Calculated properties

crystal & case & functional & lowest Γ-point phonon frequency excluding acoustic modes (imaginary reported as negative) [cm^-1] \\
\hline
TiN (titanium nitride) & uniaxially strained by +1.5% along [001] & GFN1-xTB (tight binding) & 246.4 \\